ZnPb$_3$Sn$_2$Te$_6$ (C2/m) by HSE06 hybrid DFT (remark: doubtful) => effective mass of electrons 0.19 mₑ
HfTi$_2$Cu$_3$ (P$\bar{3}$m1), in the unit cell of HfTi$_2$Zn$_3$ by DFT-LDA => density of states N(E) averaged over approximately E$_F$ ± 0.2 eV 1.311 states/eV per atom, spin polarization around the Fermi energy 4.33 %, maximum spin magnetic moment on a single atom 0.544 Bohr magnetons
AgBiF$_4$ (I4$_1$/amd) by CAM-B3LYP => calculated electronic band gap 8.0 eV
ordered Ga$_{0.25}$Al$_{0.75}$As$_{0.5}$P$_{0.25}$Sb$_{0.25}$ (Cm) by PET-OMat-S (machine-learned potential) => mean atomic volume 24 A^3/atom
La$_2$Ru$_4$ZnGe$_3$ (P$\bar{4}$m2) by MS1 => density of states N(E) averaged over approximately E$_F$ ± 0.2 eV 0.436 states/eV per atom
orthorhombic CrB by PBEsol+DMFT => largest local d moment surviving at long times in the paramagnet 0.212 Bohr magnetons, maximum short-time (τ = 0) d-shell moment 1.865 Bohr magnetons, quasiparticle mass enhancement factor m*/m$_b$ 1.255
MgIn$_2$GeN$_4$ (I$\bar{4}$2m) by DD-RSH-CAM => calculated electronic band gap 2.1 eV
AlB$_4$N$_5$ (I$\bar{4}$), under biaxial strain of +4.5% in the (001) plane by DSH => calculated direct gap E$_g$,dir 7.282 eV
Ga$_2$AlN$_3$ (P3m1), uniaxially strained by -1.5% along [0001] by rVV10 => mean atomic volume 11 A^3/atom
ScPS2 (Cm) by DFT (PBEsol) => average distance from the P site to its 4 nearest neighbors 2.499 Å
Hf$_2$Nb$_2$CN (Cmmm) by PET-OMAD-S (machine-learned potential) => mean atomic volume 15 A^3/atom
Ca2Zn2AsS2Cl (Imm2) by r2SCAN meta-GGA => crystallographic density D$_x$ 3.572 g cm⁻³, average distance from each atom to its closest neighbor 2.494 Å, unit-cell edge length a 5.170 Å, cell length b 5.795 Å, unit cell dimension c 11.96 Å, average distance from the Zn site to its 6 nearest neighbors 2.883 Å